Formula & Theory & Result \\
\hline
Fm$\bar{3}$m Au(100) on top of P2$_1$/c ZrO$_2$(11$\bar{1}$), fit 2 & r2SCAN+rVV10 & shortest interatomic distance across the interface 2.19 Å; interfacial dipole shift 0.499 eV \\
Fm$\bar{3}$m KF(100)/Cmc2$_1$ Bi$_2$GeO$_5$(110), fit 2 & r2SCAN+rVV10 with HSE06 band edges & VBM of the film relative to the substrate -2.56 eV; CBM of the film relative to the substrate 2.31 eV \\
C2/c Pd$_5$B$_2$(100) on top of F$\bar{4}$3m ZnS(110) & r2SCAN+rVV10 & shortest interatomic distance across the interface 2.38 Å; interfacial dipole shift -0.454 eV \\
GaSb$_{0.125}$As$_{0.875}$/In$_{0.5}$Al$_{0.4375}$Ga$_{0.0625}$P heterojunction, pseudomorphic on GaAs(001) & HSE06+SOC & CBM of the second layer relative to the first layer 0.205 eV; VBM of the first layer relative to the second layer 0.935 eV; computed E$_g$(first layer) 1.06 eV; computed E$_g$(second layer) 2.20 eV \\